First-principles data

crystal; space group; method; D(E) averaged from about 0.2 eV below to about 0.2 eV above E_F [states/eV per atom]; Fermi-surface average of v_F [10⁵ m/s]
Cu2NiAl; Fm-3m; r2SCAN; 0.391; 8.321